{"formula": "tetragonal Mg2BeSi3P6", "sg": "I-42d, #122", "case": "(103) surface", "xc": "r2SCAN", "remark": "may be polar", "surface energy σ [J/m²]": 1.1}
{"formula": "hexagonal Rb2KAg9Au6", "sg": "P6/mmm, #191", "case": "(21-30) surface", "xc": "r2SCAN", "surface energy σ [J/m²]": 0.7}
{"formula": "orthorhombic Ca4(O2)F6", "sg": "Cmmm, #65", "case": "(021) surface", "xc": "r2SCAN+rVV10", "surface energy σ [J/m²]": 0.5}
{"formula": "modderite (CoAs)", "case": "(210) surface", "xc": "r2SCAN", "surface energy σ [J/m²]": 1.1}
{"formula": "alpha-GeTe", "sg": "R3m, #160", "case": "(11-20) surface", "xc": "r2SCAN", "surface energy σ [J/m²]": 0.3}
{"formula": "triclinic BP3O6N2", "sg": "P1, #1", "case": "(01-1) surface", "xc": "r2SCAN", "remark": "may be polar", "surface energy σ [J/m²]": 1.1}
{"formula": "LiNi2Si", "sg": "Fm-3m", "case": "(111) surface, no spin", "xc": "r2SCAN", "surface energy σ [J/m²]": 1.5}
{"formula": "HfBeSi", "sg": "P63/mmc", "case": "(20-23) surface", "xc": "r2SCAN", "surface energy σ [J/m²]": 2.2}
{"formula": "Ba3Sr3Ag4Te14", "sg": "P63/m", "case": "(10-11) surface", "xc": "r2SCAN+rVV10", "surface energy σ [J/m²]": 0.5}
{"formula": "cubic V6IrSi", "sg": "Pm-3, #200", "case": "(111) surface", "xc": "r2SCAN", "surface energy σ [J/m²]": 2.9}
{"formula": "tetragonal KAg2SbS4", "sg": "I-42m, #121", "case": "(001) surface", "xc": "r2SCAN", "surface energy σ [J/m²]": 0.2}
{"formula": "monoclinic MnFeNi2B4", "sg": "Pm, #6", "case": "(10-1) surface", "xc": "r2SCAN", "surface energy σ [J/m²]": 2.4}
{"formula": "rhombohedral AgInS2", "sg": "R-3m, #166", "case": "(11-20) surface", "xc": "r2SCAN", "surface energy σ [J/m²]": 0.4}
{"formula": "trigonal ZrNb3In2C2", "sg": "P3m1, #156", "case": "(10-10) surface", "xc": "r2SCAN", "surface energy σ [J/m²]": 1.8}
{"formula": "tetragonal LiAlS2", "sg": "P-4m2, #115", "case": "(112) surface", "xc": "r2SCAN", "surface energy σ [J/m²]": 0.7}
{"formula": "V7SbO20", "sg": "P4/n", "case": "(001) surface", "xc": "r2SCAN+rVV10", "surface energy σ [J/m²]": 0.3}
{"formula": "InSb", "sg": "Pbam", "case": "(201) surface", "xc": "r2SCAN+rVV10", "surface energy σ [J/m²]": 0.5}
{"formula": "tetragonal Nb5SiSb2", "sg": "I4/mcm, #140", "case": "(310) surface", "xc": "r2SCAN+rVV10", "surface energy σ [J/m²]": 2.0}
{"formula": "B8AsP", "sg": "R3m", "case": "(0001) surface", "xc": "r2SCAN+rVV10", "remark": "may be polar", "surface energy σ [J/m²]": 2.5}
{"formula": "tetragonal BaFe2Sb2", "sg": "I4/mmm, #139", "case": "(001) surface", "xc": "r2SCAN", "surface energy σ [J/m²]": 0.5}
{"formula": "orthorhombic Tl2Au4S3", "sg": "Pmmn, #59", "case": "(130) surface", "xc": "r2SCAN", "surface energy σ [J/m²]": 0.3}
{"formula": "hexagonal TaReP2", "sg": "P-6m2, #187", "case": "(11-24) surface", "xc": "r2SCAN", "surface energy σ [J/m²]": 1.8}
{"formula": "monoclinic Sr2CaGe2N2", "sg": "P21/m, #11", "case": "(11-1) surface", "xc": "r2SCAN", "surface energy σ [J/m²]": 0.8}
{"formula": "Zn2CoO3", "sg": "Imm2", "case": "(010) surface", "xc": "r2SCAN", "surface energy σ [J/m²]": 1.1}
{"formula": "rhombohedral NaSnCl3", "sg": "R3c, #161", "case": "(01-12) surface", "xc": "r2SCAN", "surface energy σ [J/m²]": 0.1}
{"formula": "Ni2Be3Si", "sg": "P3m1", "case": "(0001) surface, no spin", "xc": "r2SCAN", "surface energy σ [J/m²]": 1.8}
{"formula": "monoclinic LaNdRhIrO6", "sg": "Cm, #8", "case": "(101) surface", "xc": "r2SCAN", "remark": "may be polar", "surface energy σ [J/m²]": 1.5}
{"formula": "Cs3GaO3", "sg": "P21/c", "case": "(11-1) surface", "xc": "r2SCAN", "surface energy σ [J/m²]": 0.2}
{"formula": "monoclinic CsHgAlSe3", "sg": "P21/c, #14", "case": "(011) surface", "xc": "r2SCAN", "surface energy σ [J/m²]": 0.1}
{"formula": "Li5Cu4V3S12", "sg": "P222", "case": "(010) surface", "xc": "r2SCAN", "remark": "may be polar", "surface energy σ [J/m²]": 0.5}
{"formula": "monoclinic OF", "sg": "C2/c, #15", "case": "(001) surface", "xc": "r2SCAN+rVV10", "surface energy σ [J/m²]": 0.1}
{"formula": "tetragonal ZrNb12N", "sg": "I4/mmm, #139", "case": "(001) surface", "xc": "r2SCAN", "surface energy σ [J/m²]": 2.1}